DFT results

When Ga3In2Sb5 in R3m is calculated with PET-OMAD-S (machine-learned potential), the shear modulus (Hill average) is 22.53 GPa, the Young's modulus (Hill average) is 57.86 GPa, the elastic constant C11 is 77.82 GPa, the elastic constant C12 is 28.44 GPa, the elastic constant C13 is 25.36 GPa and the elastic constant C33 is 88.04 GPa.